First-principles data

InSb (indium antimonide) in F$\bar{4}$3m, decohesion between adjacent (111) planes, interlayer spacing 2.84 Å at the cut, In termination on one face and Sb on the other by DFT (r2SCAN) (remark: not checked against measurements) -> peak traction (in rigid separation) 9.71 GPa, opening at the peak traction 0.64 Å
KTaO$_{3}$ (potassium tantalate) in Pm$\bar{3}$m, decohesion between adjacent (100) planes, cubic perovskite structure, cleaved across a 2.00 Å interlayer gap, exposing an K,O layer on one surface and an Ta,O layer on the opposite surface by r²SCAN+rVV10 on r²SCAN geometries (remark: not checked against measurements) -> peak traction (in rigid separation, estimated at r2SCAN's peak opening) 29.8 GPa